We ran SevenNet-l3i5 (machine-learned potential) on SnAu3In (space group Pmmn) and found that its volume is 22.0 Å³ per atom. We ran rVV10 on PtNbS4 (space group P2/m) and found that its volume is 20.3 Å³ per atom. We ran GGA-PBEsol on Y2Fe2CSn2 (space group C2/m) and found that its volume is 18.0 Å³ per atom. We ran r²SCAN on VTa3N3 (space group Fmm2) and found that its volume is 11.3 Å³ per atom. We ran GGA-PBEsol on RhMnZrGe (space group F-43m) and found that its volume is 14.3 Å³ per atom. When Hf2TiW2N5 (space group Imm2) is calculated with r²SCAN, the volume is 10.6 Å³ per atom. We ran GGA-PBEsol on VSb3Rh12 (space group Im-3m) and found that its volume is 14.6 Å³ per atom. We ran r²SCAN on SnGe2SiO8 (space group P2/m) and found that its volume is 9.6 Å³ per atom. When GaCd2AgSe4 (space group I-42m) is calculated with MACE-MPA-0 (machine-learned potential), the volume is 28.0 Å³ per atom. We ran r²SCAN+D3(BJ) on PS2 (space group P-3m1) and found that its volume is 17.8 Å³ per atom. We ran EAM (force field) on AlCuMg2 (space group P63/mmc) and found that its volume is 19.2 Å³ per atom. We ran PET-OMAD-S (machine-learned potential) on MoTa4 (space group I4/mmm) and found that its volume is 17.1 Å³ per atom.